DFT results

- LiNb$_3$O$_8$ (C2/c): r²SCAN E(VB) − E(VB−1) 0.01 eV